[ωB97M-V//ωB97X-D3(BJ)] gas-phase dissociation LaH(NHMe)2⁻ → La(NHMe)2⁻ + H (remark: not checked against measurements): dissociation energy at 0 K = 2.63 eV
[harmonic transition-state theory on optB88-vdW//rev-vdW-DF2] the reaction AlH(N(CH3)2)2* → Al(N(CH3)2)2* + H* on Al/Co-terminated CoAl(110) (remark: the same calculation in rev-vdW-DF2 missed its lab check on barriers): log10(k_1/s⁻¹), forward step, T = 200 °C = 12.9, log10(k_1/s⁻¹), forward step, T = 300 °C = 13.1, log10(k_1/s⁻¹), forward step, T = 400 °C = 13.1, base-10 logarithm of the per-site reverse rate constant in s⁻¹ at 300 °C and unit coverages = 12.8, log10 γ at 300 °C, γ = reaction probability per gas-surface collision = 0.0
[r2SCAN+rVV10] Zn and Hf co-doped wurtzite Al₀.₆₇Sc₀.₃₃N (2.08% and 2.08% of cation sites, respectively), σ = 0, single SQS configuration, Al₃₀Sc₁₆HfZnN₄₈: effective coordination number of Hf = 4.1, mean bond length at Hf sites = 2.070 Å, effective coordination number of N = 3.8, mean bond length at N sites = 1.951 Å
[harmonic transition-state theory on r2SCAN+rVV10//rev-vdW-DF2] the reaction MoO2(NH3)Br* → MoO2Br* + NH3* on Mo/N-terminated β-Mo2N(001) (remark: the same calculation in rev-vdW-DF2 missed its lab check on barriers): log10(k_1/s⁻¹), forward step, T = 200 °C = 5.3, log10(k_1/s⁻¹), forward step, T = 300 °C = 6.6, log10(k_1/s⁻¹), forward step, T = 400 °C = 7.5
[PBE0-D3(BJ)//ωB97X-D3(BJ)] gas-phase reaction Ru(TMM)(CO)₂ + CH₄ → RuH(CH₃)(TMM)(CO)₂, tmm: trimethylenemethane (remark: the same calculation in ωB97M-V missed its lab check on transition metals' reaction enthalpies; a species has a lower, rearranged form): molar reaction enthalpy Δ_rH at T = 298 K = 190.9 kJ mol⁻¹
[PBEsol] polar orthorhombic (Pca2_1) Hf₀.₅Zr₀.₅O₂, Y on 6.25% of cation sites, compensating O vacancies on 1.56% of O sites, uncompensated O vacancies on 3.12% of O sites, zero external stress, one Hf₁₅Zr₁₅Y₂O₆₁ SQS supercell, one domain, index 1 for the long axis and 3 for the polar axis, pointing along P relative to fluorite (remark: not checked against measurements): e33 = -1.62 C/m², e31 = -1.07 C/m², e32 = -1.43 C/m², e15 = -0.18 C/m², e24 = 0.65 C/m²
[r2SCAN+rVV10] amorphous Si₂N₂O surface (NH₂: 1.7 nm⁻², OH: 3.4 nm⁻², NH: 3.4 nm⁻²) with adsorbed HfBr₄, coverage 0.85 × 10¹⁴ cm⁻², molecular state (remark: not checked against measurements; one small patch, and a learned potential made the glass; the surface is metastable, as it has a lower form): adsorption energy (negative if bound) = -1.73 eV
[r2SCAN-D4//ωB97X-D3(BJ)] the gas-phase dissociative electron attachment e⁻ + SiF3(O2CH) → SiF2(O2CH) + F⁻ (remark: not checked against measurements): thermochemical threshold E_th(0 K) = 3.38 eV
[optB88-vdW//rev-vdW-DF2] reaction SiH* → H* + Si* on Si-terminated hexagonal MoSi2(10-11) (remark: the same calculation in rev-vdW-DF2 missed its lab check): barrier height from the adsorbed reactant to the transition state = 0.62 eV
[r²SCAN] beta-trisilicon tetranitride (space group #176), nitrogen–silicon divacancy, net charge -1, on 3-fold N (N–Si distance 1.73 Å) and 3-fold N (N–Si distances 1.73 to 1.74 Å) sites (remark: such values missed their lab check): N 1s BE(defective) − BE(pristine), initial state only, single atom, higher-valued of 2 kinds of site at 4.0 Å from the defect centre = -0.48 eV, initial-state N 1s core-level shift ΔE_B with respect to the perfect crystal for the atom at 4.3 Å from the defect centre = -0.73 eV, initial-state N 1s core-level shift ΔE_B with respect to the perfect crystal for the atom at 5.0 Å from the defect centre = -0.78 eV, initial-state N 1s core-level shift ΔE_B with respect to the perfect crystal for the atom at 5.2 Å from the defect centre = -0.72 eV
[RPBE ΔSCF on r2SCAN+rVV10 geometries] clean Ru(0001), C atom (bonded to O and 2 C, and to Ru of the surface; C-O 1.39 Å, C-C 1.47 to 1.52 Å, C-surface Ru 2.19 Å) of intact adsorbed hexafluoroacetylacetone (enol), adsorption density 0.99 nm⁻² (remark: not checked against measurements): core-level C 1s binding-energy shift (relative to C bonded to O and 2 C in gaseous Hhfac, 1.23, 1.43 and 1.54 Å from its heavy neighbours, after adding the adsorbate-free surface's work function) = -3.99 eV
[ωB97M-V//ωB97X-D3(BJ)] O⁻ formation from gaseous MoO₂F by electron-induced ion-pair dissociation, leaving MoOF⁺ (remark: not checked against measurements; unsure, as CCSD(T) disagrees): thermochemical threshold E_th(0 K) = 13.02 eV
[HSE06] diamond (carbon), substitutional oxygen, charge -1, spin 1/2, about Cs symmetry, nucleus: C with 3 C at 1.47 to 1.49 Å, with the most spin: ¹³C hyperfine A-tensor eigenvalue closest to zero = 103 MHz, A(¹³C) principal value (second largest in magnitude) = 103 MHz, ¹³C hyperfine tensor eigenvalue with the largest absolute value = 298 MHz, core polarisation term of the ¹³C isotropic HFCC = -77.5 MHz
[harmonic transition-state theory on optB88-vdW//rev-vdW-DF2] CHOH_ad → COH_ad + H_ad on TiSi₂(021) (C49 phase, Si termination, axes b > c > a) (remark: the same calculation in rev-vdW-DF2 missed its lab check on barriers): log10(k_1/s⁻¹), forward step, T = 200 °C = 5.2, log10(k_1/s⁻¹), forward step, T = 300 °C = 6.7, log10(k_1/s⁻¹), forward step, T = 400 °C = 7.7, base-10 logarithm of the per-site reverse rate constant in s⁻¹ at 300 °C and unit coverages = 5.0
[PBE0-D3(BJ) on r2SCAN+rVV10 geometries] hydrogenated amorphous silicon carbonitride (SiCN:H) with 39% H (modelled as Si36N22C28H54), reaction Si-H + H2S → Si-SH + H2 of one molecule with one Si-H bond, at one 1.5 Å bond picked for a low transition state, with the attacked Si bonded to 2 H, 1 N and 1 C, and the leaving H to 1 Si (remark: not checked against measurements; the glass is a bond-switching model): energy of the molecular precursor state relative to the gas-phase molecule plus the empty glass = -0.47 eV
[PBEsol] nickel disilicide (NiSi₂), B step edge (close-packed, triangular microfacet) on the (111) face, fluorite structure, unreconstructed, terrace ending in a whole Si-Ni-Si layer, one layer high, from the vicinal (553) surface with terraces 14.3 Å wide, third lowest-energy edge termination in PBEsol at midway chemical potentials, whose least coordinated atom is Si with 4 neighbours, with 1 more Si atom per period than the crystal and its terraces would have (remark: rough, as it depends on the slab's thickness; such dipoles came out smaller than the few measured ones): dipole moment per step-edge period μ_step (positive for a work function decrease) = -0.356 D
[r2SCAN-D4/SMD//B3LYP-D4 with no outer waters] conversion of [NbO(OH)₃(H₂O)₂] to [NbO(H₂PO₄)(OH)₂(H₂O)₂] in water with uptake of H₃PO₄ and release of H₂O, ligand, in any protonation state: phosphate (remark: not checked against measurements, and ωB97M-V/SMD's mean absolute error on binding constants is 8.1 log units): log10 equilibrium constant (25 °C) = 6.3
[HSE06 (partly with r2SCAN force constants) + Boltzmann transport (3- and 4-phonon and isotope scattering)] bixbyite diindium trioxide, RTA, 300 K: upper cutoff frequency for 10% of the cumulative phonon thermal conductivity = 0.46 THz, upper cutoff frequency for 50% of the cumulative phonon thermal conductivity = 1.6 THz, upper cutoff frequency for 90% of the cumulative phonon thermal conductivity = 4.0 THz
[rev-vdW-DF2] *CH₃CH → *CH₃C + *H on the Al/Rh-terminated RhAl(110) facet (remark: not checked against measurements): Δ_rE for separately adsorbed species = -0.17 eV
[r²SCAN] amorphous oxide with a metal composition of In:Ga:Zn = 1:4:1, Ga atom (bonded to 4 O; 3.99 Å from the defect) at an O vacancy holding one H (charge -1; as H on metal; the missing O was bonded to 3 Ga; nearest metals Ga at 1.8 Å, Ga at 2.0 Å, Ga at 2.3 Å, In at 2.8 Å and Ga at 2.9 Å) (remark: not checked against measurements; a learned potential made the glass; metals trap two of the electrons, and in HSE06 such forms are almost never as stable as charge +1; includes a lasting rearrangement of the glass; without the cell's charged background, about 0.2 eV higher per unit of positive charge; with the core hole its sign may differ): ΔE_B(Ga 1s, initial state) with respect to the pristine-film Ga average = 0.23 eV, initial-state Ga 1s core-level binding energy shift relative to the same atom in the defect-free structure = 0.23 eV
[PBEsol ΔSCF on r2SCAN+rVV10 geometries] clean W(110), C atom (in C4H10AlO; bonded to H, O and 2 C) of reacted AlMe2(OiPr) (split into C4H10AlO (on W) and CH3 (on W)), adsorption density 0.88 nm⁻² (remark: not checked against measurements; other products may be lower): core-level C 1s binding-energy shift (relative to C bonded to H, O and 2 C in gaseous AlMe2(OiPr), after adding the adsorbate-free surface's work function) = -0.43 eV
[ωB97M-V//ωB97X-D3(BJ)] gas-phase dissociative electron attachment e⁻ + HfEt(NMe2)3 → HfEt(NMe2)2⁻ + NMe2 (remark: not checked against measurements): thermochemical threshold E_th(0 K) = 4.10 eV
[PW6B95-D3(BJ)//ωB97X-D3(BJ)] product complex of the gas-phase silylation Cu(Me-amd) + Si2H6 → Cu(SiH3) + SiH3N(C(CH3)(NCH3))(CH3), singlet; Me-amd: N,N'-dimethylacetamidinate (remark: not checked against measurements): enthalpy relative to the separated reactants at 298 K = -179.3 kJ mol⁻¹
[PW6B95-D3(BJ)//ωB97X-D3(BJ)] product complex of the gas-phase ligand exchange TaCl5 + Al(N(CH3)2)3 → Ta(N(CH3)2)Cl4 + Al(N(CH3)2)2Cl, calculated as a singlet (remark: not checked against measurements): enthalpy relative to the separated reactants at 298 K = -224.4 kJ mol⁻¹